Calculated properties

When Ga3Bi3TeSe5 (space group Cm) is calculated with r2SCAN+SOC (remark: doubtful: it includes the strain energy of another functional's geometry), the energy of mixing from GaBiTe2 and GaBiSe2 in the R-3m structure is 8.147 meV/atom.